Simulation summary

crystal  symmetry  method  average QTAIM atomic volume of Sr [Å3]  average QTAIM atomic volume of In [Å3]  average QTAIM atomic volume of Ga [Å3]
intermetallic Sr4InGa3  Pmm2  DFT (r2SCAN)  23.8  45.8  40.1